First-principles data

the reaction Si2H6* → 2 SiH3* on Mo(110) precovered with 2.9 (CH3)3CN per nm², 1.75 nm² cell by rev-vdW-DF2 (remark: this method missed its lab check on clean surfaces' barriers; an adsorbed state may be short-lived; the path may rise further; only an estimate, as no saddle converged) => reverse activation barrier from the separately adsorbed products 3.95 eV